{"compound": "shorted capacitor of polar (Pca21) Hf0.5Zr0.5O2 (001) on Ti-ended TiN(111) and under RuAl(110)", "system": "8 cation planes thick, ordered alloy, rock-salt TiN and CsCl-type RuAl strained to fit the film, abrupt single-domain model, polarization counted from cubic fluorite, polarized away from the top interface, at the interface that the polarization points away from", "method": "r²SCAN+rVV10", "remark": "not checked against measurements; the film became distorted at an interface", "area-normalised count of contacts from film zirconium to electrode ruthenium [per nm²]": 6.3, "shortest Zr(film)–Ru(electrode) distance [Å]": 2.67, "average length of interfacial contacts between Zr atoms of the film and Ru atoms of the electrode [Å]": 3.21, "area-normalised count of contacts from film hafnium to electrode ruthenium [per nm²]": 6.3, "shortest Hf(film)–Ru(electrode) distance [Å]": 2.72, "average length of interfacial contacts between Hf atoms of the film and Ru atoms of the electrode [Å]": 3.28}